Computed values

formula & symmetry & system & method & cubic-to-harmonic force ratio in percent at classical thermal displacements & percentage of the inverse lifetime of heat-carrying phonons due to four-phonon collisions & percentage of κ$_{lat}$ carried by phonon coherences \\
\hline
tetragonal La$_{2}$MnCuAs$_{2}$O$_{2}$ & P$\bar{4}$m2 & at 300 K & DFT (r2SCAN) & 18 & 10 & 1 \\
Ca3Fe2N4 & Imm2 & at 300 K & DFT (r2SCAN) & 16 & 13 & 7 \\